α-cristobalite SiO2 cut along the (101) plane and hydroxylated to 4.9 Q³ Si–OH groups per nm², etch step (*O)3SiF + CH3F(g) → (*O)2SiF2 + *OCH3 (CH3F breaking the Si-O back bond), simulation cell of 1.63 nm²; r²SCAN+rVV10 (remark: this method missed its lab check on barriers); E(TS) − E(adsorbed reactants) 2.74 eV; transition-state energy relative to the separated reactants 2.28 eV; reverse activation barrier 2.15 eV